First-principles data

Q: What does r2SCAN+rVV10 give for the (10-1) surface of TlNbI3Br2Cl (space group P1)?
A: The surface energy is 0.15 J m-2.